DFT results

According to GGA-PBEsol, the (100) surface of Pd6CuAl2 in Fmmm (4.0 Å film) (remark: doubtful) has a density of states within about 0.2 eV of the Fermi energy of 0.534 states/eV per atom.
According to r2SCAN+rVV10, hexagonal hafnium diboride has a density of states within about 0.2 eV of the Fermi energy of 0.099 states/eV per atom.
At the HSEsol level, the (010) Pt1 Sb1 Se1 surface in Pmn21, no. 31 (thickness t = 20.7 Å) shows a density of states within about 0.2 eV of the Fermi energy of 0.393 states/eV per atom.
At the GGA-PBEsol level, the (100) face of LaIr2In2 intermetallic in I4/mmm, no. 139 (thickness t = 8.6 Å) shows a density of states within about 0.2 eV of the Fermi energy of 0.658 states/eV per atom.
At the LDA level, BaAgZn2 intermetallic in R3m, no. 160 shows a density of states within about 0.2 eV of the Fermi energy of 0.593 states/eV per atom and an average Fermi velocity of 5.460 10⁵ m/s.
At the HISS level, Sc3Zr intermetallic in P-6m2, no. 187 shows a density of states within about 0.2 eV of the Fermi energy of 1.435 states/eV per atom and an average Fermi velocity of 2.350 10⁵ m/s.
At the LDA level, the (100) face of hafnium nickel germanide HfNiGe2 in Pmn21, no. 31 (thickness t = 7.8 Å) shows a density of states within about 0.2 eV of the Fermi energy of 0.580 states/eV per atom.
According to GGA-PBEsol, SrAuCuSi2 in I-4m2 has a density of states within about 0.2 eV of the Fermi energy of 0.311 states/eV per atom, a G_VRH of 52.03 GPa, a Young's modulus E in the Hill approximation of 132.4 GPa, a stiffness matrix element C11 of 167.2 GPa, a stiffness matrix element C12 of 36.03 GPa and a stiffness matrix element C13 of 75.43 GPa.
According to r²SCAN, the (11-20) discandium carbide surface in P-3m1, no. 164 (thickness t = 8.2 Å) has a density of states within about 0.2 eV of the Fermi energy of 0.727 states/eV per atom.
At the PBEsol+SOC level, CrRh3 intermetallic in P63/mmc, no. 194 shows a density of states within about 0.2 eV of the Fermi energy of 1.078 states/eV per atom, a largest local spin magnetic moment μ_spin of 1.209 μ_B and a maximum absolute m_orb over all atomic sites of 0.014 μ_B.
According to r2SCAN+rVV10, the (110) face of MoNi2Al intermetallic in P4/mmm, no. 123 (thickness t = 5.7 Å) has a density of states within about 0.2 eV of the Fermi energy of 0.766 states/eV per atom.
At the r2SCAN+SOC level, the (11-20) face of barium scandium sulfide BaSc2S3 in P-3m1, no. 164 (thickness t = 3.8 Å) shows a density of states within about 0.2 eV of the Fermi energy of 0.541 states/eV per atom.
At the r²SCAN level, Ca2Bi3 intermetallic in C2/m, no. 12 shows a density of states within about 0.2 eV of the Fermi energy of 0.440 states/eV per atom.
At the HSE level, the (101) surface of Zr4GaSi in P4/mcc (6.2 Å film) shows a density of states within about 0.2 eV of the Fermi energy of 0.637 states/eV per atom.
According to optB88-vdW, the (10-10) face of Y6GaSn2 intermetallic in P-62m, no. 189 (thickness t = 21.3 Å) has a density of states within about 0.2 eV of the Fermi energy of 1.559 states/eV per atom.
At the GGA-PBEsol level, the (110) face of LaY4Au5 intermetallic in P4/mmm, no. 123 (thickness t = 5.0 Å) shows a density of states within about 0.2 eV of the Fermi energy of 0.963 states/eV per atom.